F-doped silicon oxide (SiOF) with 7 at.% F (amorphous Si36F8O68 model), reaction Si-O + HBr → Si-Br + H-O of one molecule with one Si-O bond, at one 1.62 Å bond picked for a low transition state, with the attacked Si bonded to 1 F and 3 O, and the leaving O to 2 Si at an angle of 122° to the bond, with the molecule beside it, before it reacts / r2SCAN+rVV10 (remark: the glass is a bond-switching model) / interatomic distance from the attacked Si center to the leaving-group O 1.62 angstrom / Si···Br separation of the attacked centre and the guest molecule's Br 3.72 angstrom / distance between the Br of the molecule and the transferred H 1.42 angstrom / interatomic distance between the departing O and the migrating H 3.11 angstrom
amorphous SiOC (9 at.% C, no H, modeled as Si42C10O64), reaction Si-O + H2S → Si-SH + H-O of one molecule with one Si-O bond, at one 1.68 Å bond picked for a low transition state, with the attacked Si bonded to 3 O and 1 C, and the leaving O to 2 Si at an angle of 125° to the bond, with the molecule beside it, before it reacts / r2SCAN+rVV10 (remark: the glass is a bond-switching model) / interatomic distance from the attacked Si center to the leaving-group O 1.68 angstrom / Si···S separation of the attacked centre and the guest molecule's S 4.55 angstrom / distance between the S of the molecule and the transferred H 1.34 angstrom / interatomic distance between the departing O and the migrating H 3.18 angstrom
compacted amorphous SiO2, reaction Si-O + H2 → Si-H + H-O of one molecule with one Si-O bond, at one 1.65 Å bond picked for a low product, with the attacked Si bonded to 4 O, and the leaving O to 2 Si at an angle of 124° to the bond, with the molecule beside it, before it reacts / r2SCAN+rVV10 (remark: the glass is a bond-switching model) / interatomic distance from the attacked Si center to the leaving-group O 1.66 angstrom / distance between the attacked Si and the attacking H of the molecule 3.80 angstrom / interatomic distance between the reacting molecule's attacking H and the migrating H 0.74 angstrom / interatomic distance between the departing O and the migrating H 3.03 angstrom
Si2N2O in non-crystalline form, reaction Si-O + CH3OH → Si-OCH3 + H-O of one molecule with one Si-O bond, at one 1.64 Å bond picked as typical, with the attacked Si bonded to 1 O and 3 N, and the leaving O to 2 Si at an angle of 114° to the bond, in the product / r2SCAN+rVV10 (remark: a learned potential made the glass; other bonds change too; the attacked bond doesn't fully break) / interatomic distance from the attacked Si center to the leaving-group O 1.82 angstrom / Si···O separation of the attacked centre and the guest molecule's O 2.00 angstrom / distance between the O of the molecule and the transferred H 3.19 angstrom / interatomic distance between the departing O and the migrating H 1.03 angstrom
La2Si2O7 in non-crystalline form, reaction Si-O + H2 → Si-H + H-O of one molecule with one Si-O bond, at one 1.63 Å bond picked for a low transition state, with the attacked Si bonded to 4 O, and the leaving O to 1 Si and 2 La at angles of 99° and 124° to the bond, with the molecule beside it, before it reacts / r2SCAN+rVV10 (remark: a learned potential made the glass; other bonds change too) / interatomic distance from the attacked Si center to the leaving-group O 1.61 angstrom / distance between the attacked Si and the attacking H of the molecule 4.52 angstrom / interatomic distance between the reacting molecule's attacking H and the migrating H 0.76 angstrom / interatomic distance between the departing O and the migrating H 3.00 angstrom